Crystal, Space group, System, Theory, Remark, Result
"GaAs(100)-(2×2), ending in As-S pairs", -, "recoil ejection of Ga from the surface, kick along the outward normal to the Ga atom, which has 3 Ga-As and 1 Ga-S bonds to the surface and lies 1.50 Å below the highest atom, 1.28 nm² cell at 0 K, one trajectory after a recoil of 9.38 eV", r2SCAN molecular dynamics, -, instantaneous Ek of Ga in the surface-normal direction at 94.31 fs 3.44 eV; instantaneous Ek of Ga in the surface-normal direction at 111.55 fs 2.92 eV; instantaneous Ek of Ga in the surface-normal direction at 130.16 fs 2.40 eV; instantaneous Ek of Ga in the surface-normal direction at 150.33 fs 1.93 eV; instantaneous Ek of Ga in the surface-normal direction at 172.22 fs 1.54 eV; instantaneous Ek of Ga in the surface-normal direction at 195.6 fs 1.31 eV
hexagonal niobium nitride, P-6m2, "indium diffusing by the vacancy mechanism, substitutional on the Nb site, paired with a Nb vacancy, chemical potentials limited by the elemental phases or spontaneous vacancy formation, competing compounds neglected", r²SCAN, this method missed its lab check; diffusion in real samples may be far faster, "activation energy of diffusion with equilibrium vacancies, Nb-rich 6.25 eV; activation energy of diffusion with equilibrium vacancies, N-rich 3.59 eV"
F/a-Al2O3 at 7.2 F atoms nm⁻², -, "I atom (bonded to Si) of intact adsorbed SiH2I2, surface coverage 0.90 nm⁻²", r2SCAN ΔSCF on r2SCAN+rVV10 geometries, "its lab check passed, but had no case like this; one small patch, and a learned potential made the glass; the surface is metastable, as it has a lower form", "EB(I 3d5/2) (adsorbate-free surface E_vac = 0, calibrated to one experimental line) 626.73 eV"
SiH3SiHSiH3 adsorbed on the mixed cobalt/silicon-terminated (100) face of CoSi already covered with 4.3 PF3 species per square nanometer, -, 1.17 nm² surface supercell, optB88-vdW//rev-vdW-DF2, the same calculation in rev-vdW-DF2 missed its lab check on clean surfaces; an adsorbate has partly split, ΔEf [SiH4(g)/H2(g) reference] -0.45 eV; change in adsorption energy relative to the clean surface (positive = weaker binding) 2.62 eV
fluorinated m-ZrO2(-111) with 18.0 F/nm², -, "reaction Zr* + 4 F* + 4 iPrOH(g) → Zr vacancy + Zr(OiPr)4(g) + 4 HF(g) at a top Zr atom (originally bonded to 6 F; already out on the surface, 6.4 Å from its lattice site), after surface restructuring, in a cell of 1.33 nm²", r2SCAN+rVV10, "this method missed its lab check on which materials etch; the surface has many rebuilt forms, and lower ones may exist; the surface is metastable, as it has a lower form", overall reaction energy per atom removed 4.37 eV
the aqueous cleavage of the Si-O bond of Si(OSiH3)(CH3)2-OSiH3 (a cluster model of a low-k organosilicate) by two HF, -, "3 further explicit waters, etchant at 1 mol/L, its parts already together, direct path with no adduct", ωB97M-V/SMD//B3LYP-D4, this method missed its lab check, "reactant-complex free energy at 25 °C, referenced to the free reactants 32.4 kJ mol⁻¹; ΔG‡ relative to separated reactants (Si–F forming, Si–O breaking, 5 H transfers, 25 °C) 77.3 kJ mol⁻¹; G_rel of the product complex (25 °C, reference: infinitely separated reactants) 22.9 kJ mol⁻¹"
H/Mo(211) (single adatom), -, -, GGA-PBEsol, not checked against measurements, "adatom adsorption energy, E_ads = E(slab+atom) − E(slab) − E(atom) -3.209 eV"
a-In-Zn-O (cation ratio In:Zn = 1:2), -, "H atom (neighbours Zn at 1.63 Å (which has 3 O), Zn at 1.75 Å (3 O); nearest O at 2.62 and 2.75 Å) at an O vacancy holding one H (charge 0; as H on metal; the missing O was bonded to 1 In and 3 Zn; nearest metals Zn at 2.0 Å, Zn at 2.3 Å, Zn at 2.3 Å, In at 2.4 Å and Zn at 2.7 Å)", r²SCAN, a learned potential made the glass; it may ionize in a larger cell; this form is never the stable one in HSE06, s-channel spin population in the atom's projector augmented-wave sphere 0.008 electrons
nitrogen vacancy near the interface of silicon (001) with Si2N2O, -, "d = 4.3 Å from interface 1 into a-Si2N2O, local coordination 3 × Si", TASK, one site in one model; shallow levels aren't counted, stable charge state at the Si VBM 1 e; q at EF = E_CBM of Si -1 e
gas-phase dissociative ionization e⁻ + NbF5(NCMe) → NbF5 + MeCN⁺ + 2 e⁻, -, NCMe: acetonitrile, PBE0-D3(BJ)//ωB97X-D3(BJ), not checked against measurements, "Eth (thermochemical, 0 K) 12.60 eV"
cubic yttria, -, "fluorine atom occupying an oxygen lattice site neighboring a germanium atom occupying an yttrium lattice site, energetically preferred configuration in each charge state", DD-r2SCAN, its two charges lie on unlike sites or axes; not checked against measurements, "(2+/0) defect level above the top of the valence band 4.16 eV; dε(+2/0)/dP, referenced to the VBM 45 meV/GPa; pressure coefficient of the (+2/0) transition level relative to the conduction band, as depth below the CBM -16 meV/GPa"
the gas-phase protolysis BCl3 + (CH3)3CNH2 → BCl2NHC(CH3)3 + HCl, -, -, ωB97X-D3(BJ), -, "length of the reacting B–Cl bond in the first reactant 1.74 angstrom; Mayer bond order of the reacting B-Cl bond in the first reactant 1.33; q(B) (Hirshfeld, reactant 1) 0.16 e; H–N interatomic distance for the bond undergoing reaction in the second reactant 1.02 angstrom; H-N Mayer BO (reacting bond, reactant 2) 0.99"